Calculated properties

Task: estimate the r2SCANh result for ZnAl2S4 (space group Pc).
Answer: E_form -1.23 eV per atom

Q: What does r²SCAN give for B2O3-II?
A: The E_form is -2.53 eV per atom.
Measurements on B2O3 (phase not stated) find a formation enthalpy of -1273.5 kJ/mol (298.15 K).